Calculated properties

crystal & space group & functional & result \\
\hline
HoICl$_{2}$ & C2/m & r2SCAN+rVV10 & field gradient Vzz (I) -14.2 ×10²¹ V/m²; field gradient's asymmetry (I) 0.09; quadrupole coupling size (I) 237 MHz; highest NQR line (I) 71.0 MHz; field gradient Vzz (Cl) -3.88 ×10²¹ V/m²; field gradient's asymmetry (Cl) 0.56 \\
Zn$_{2}$MgBa$_{3}$ & P4/mmm & DFT-r2SCAN & width of hyperbolic range 0.00 eV; mean interband ε2 from 800 to 2500 nm 23 \\
SnInCo$_{2}$O$_{6}$ & R3 & r2SCAN+U & effective density of valence states at 300 K 4.2e+20 per cm³; distance to the next valence band of its spin 0.13 eV; distance to the valence top of the other spin 0.05 eV \\
Ru$_{6}$ZrHf$_{5}$ & Cmmm & DFT-r2SCAN & interband ε2 (3 eV) 18; interband ε2 (5 eV) 16 \\
AlPdTi$_{6}$ & C2/m & DFT-r2SCAN & formation energy -0.23 eV/atom \\
Au$_{3}$MgBa$_{4}$ & Pmm2 & DFT-r2SCAN & plasma frequency 2.95 eV; rms Fermi velocity 4.13 ×10⁵ m/s; resistivity times mean free path 25.1 ×10⁻¹⁶ Ω m²; lowest plasma frequency 2.09 eV; highest plasma frequency 3.59 eV; resistivity times mean free path along best axis 17.1 ×10⁻¹⁶ Ω m² \\
Ag$_{3}$Sr$_{2}$ & Cmcm & DFT-r2SCAN & states at the Fermi level per eV per atom of its element (Sr 4d) 0.57; states at the Fermi level per eV per atom of its element (Ag 4d) 0.027 \\
NiFeZrSc & P4mm & DFT-r2SCAN & width of hyperbolic range 0.00 eV; mean interband ε2 from 800 to 2500 nm 30 \\
Y$_{2}$SrH$_{8}$ & Immm & DFT-r2SCAN & computed least direct gap 1.95 eV \\
Bi$_{2}$Au$_{9}$Ba & R$\bar{3}$m & DFT-r2SCAN & interband ε2 (0.5 eV) 64; interband ε2 (0.75 eV) 50; interband ε2 (1 eV) 37; interband ε2 (1.25 eV) 29; interband ε2 (1.5 eV) 23; interband ε2 (2 eV) 21 \\
IrMgNd$_{4}$ & F$\bar{4}$3m & DFT-r2SCAN & interband ε2 (0.5 eV) 87; interband ε2 (0.75 eV) 67; interband ε2 (1 eV) 51; interband ε2 (1.25 eV) 31; interband ε2 (1.5 eV) 25; interband ε2 (2 eV) 21 \\
Au2GeBi & R3m & DFT-r2SCAN & formation energy 0.13 eV/atom \\